First-principles data

Sr2Ag2PBi in P3m1
functional: r2SCAN meta-GGA
density of states within about 0.4 eV of the Fermi level: 0.079 states/eV per atom

AlPdCaGe in R3m
functional: r2SCAN meta-GGA
density of states within about 0.4 eV of the Fermi level: 0.435 states/eV per atom

RhCuCo4Ti2 in P4/mmm, 2 + 2 superlattice
functional: GGA-PBEsol
density of states within about 0.4 eV of the Fermi level: 1.054 states/eV per atom
spin polarisation near the Fermi level: -18.43 %
largest spin moment on one atom: 0.624 μB

TiZrGe4 in Amm2
functional: GGA-PBEsol
density of states within about 0.4 eV of the Fermi level: 0.350 states/eV per atom

GaCoMnMo in F-43m
functional: vdW-DF-cx
density of states within about 0.4 eV of the Fermi level: 0.903 states/eV per atom
spin polarisation near the Fermi level: 30.86 %
largest spin moment on one atom: 0.677 μB

W2HfN in P4/nmm
functional: TPSS
density of states within about 0.4 eV of the Fermi level: 0.482 states/eV per atom

HfCoB3 in Cmcm
functional: HISS
density of states within about 0.4 eV of the Fermi level: 0.122 states/eV per atom

Pd6AlIn in Fm-3m, 1 + 1 superlattice
functional: HSE06 hybrid DFT
density of states within about 0.4 eV of the Fermi level: 0.540 states/eV per atom

PdCoSi2 in Pmn2_1, 2 + 2 superlattice
functional: HSE06 hybrid DFT
density of states within about 0.4 eV of the Fermi level: 0.177 states/eV per atom

PtPdYb2Sb2 in Pmn2_1, 2 + 2 superlattice
functional: MGGAC
density of states within about 0.4 eV of the Fermi level: 0.650 states/eV per atom

Mg2RuIrZn2 in Amm2, 1 + 1 superlattice
functional: r2SCAN meta-GGA
density of states within about 0.4 eV of the Fermi level: 0.416 states/eV per atom
spin polarisation near the Fermi level: -20.15 %
largest spin moment on one atom: 0.778 μB

VTaTiZrN2 in Pmm2, 1 + 1 superlattice
functional: GGA-PBEsol
density of states within about 0.4 eV of the Fermi level: 0.508 states/eV per atom

Ru2Pt5Pd5 in Pmmm, 1 + 1 superlattice
functional: r2SCAN meta-GGA
density of states within about 0.4 eV of the Fermi level: 1.436 states/eV per atom

Ce3CaSe2S2 in Cmmm, 1 + 1 superlattice
functional: GGA-PBEsol
density of states within about 0.4 eV of the Fermi level: 2.968 states/eV per atom
spin polarisation near the Fermi level: 57.86 %
largest spin moment on one atom: 0.832 μB

GaYSiGe in P4/mmm, 1 + 1 superlattice
functional: r2SCAN+rVV10
density of states within about 0.4 eV of the Fermi level: 0.372 states/eV per atom

YMg2Ge2 in I4/mmm
functional: rSCAN
density of states within about 0.4 eV of the Fermi level: 0.387 states/eV per atom

V4Hf2AsP in Amm2, 1 + 1 superlattice
functional: r2SCAN-L
density of states within about 0.4 eV of the Fermi level: 0.583 states/eV per atom

GaHg3Sr2Ba2 in Pm, 2 + 2 superlattice
functional: r2SCAN+D3(BJ)-ATM
density of states within about 0.4 eV of the Fermi level: 0.782 states/eV per atom

Ti2CdC in R-3m
functional: WC
density of states within about 0.4 eV of the Fermi level: 0.550 states/eV per atom

GaAlTiCd in Pmmm, 1 + 1 superlattice
functional: HSE06 hybrid DFT
density of states within about 0.4 eV of the Fermi level: 0.274 states/eV per atom
shear modulus (Hill average): 63.54 GPa
Young's modulus (Hill average): 158.3 GPa
highest zone-centre vibration of the computed cell: 293.3 cm⁻¹
Poisson's ratio (Hill average): 0.246
longitudinal speed of sound in a polycrystal: 5.441 km/s

BaAuP in I-4m2
functional: DFT-LDA
density of states within about 0.4 eV of the Fermi level: 0.270 states/eV per atom

PtGaNb6 in Pm-3
functional: GGA-PBEsol
density of states within about 0.4 eV of the Fermi level: 1.160 states/eV per atom

VCrB2 in C2/m, 4 + 4 superlattice
functional: r2SCAN meta-GGA
density of states within about 0.4 eV of the Fermi level: 0.494 states/eV per atom

PbBa4P in P4/mmm
functional: WC
density of states within about 0.4 eV of the Fermi level: 0.616 states/eV per atom

IrAlTa3Zr3 in R3, 1 + 1 superlattice
functional: MS2
density of states within about 0.4 eV of the Fermi level: 0.738 states/eV per atom

Hf6SnGeN2 in C2/m, 2 + 2 superlattice
functional: r2SCAN meta-GGA
density of states within about 0.4 eV of the Fermi level: 0.401 states/eV per atom

CdSnSe in Cmme
functional: PBEsol+D3(BJ)
density of states within about 0.4 eV of the Fermi level: 0.231 states/eV per atom

Cu3Au-type Ir3V
functional: r2SCAN meta-GGA
density of states within about 0.4 eV of the Fermi level: 0.595 states/eV per atom

TaMoCoRh in Pmmm
functional: HSE12
density of states within about 0.4 eV of the Fermi level: 0.528 states/eV per atom
highest zone-centre vibration of the computed cell: 260.7 cm⁻¹

CuLuSi in P6_3/mmc
functional: rSCAN
density of states within about 0.4 eV of the Fermi level: 0.346 states/eV per atom

BiZn2CdSb in P3m1, 1 + 1 superlattice
functional: rSCAN
density of states within about 0.4 eV of the Fermi level: 0.280 states/eV per atom

RhIrW2 in Pmma, 2 + 2 superlattice
functional: GGA-PBEsol
density of states within about 0.4 eV of the Fermi level: 0.652 states/eV per atom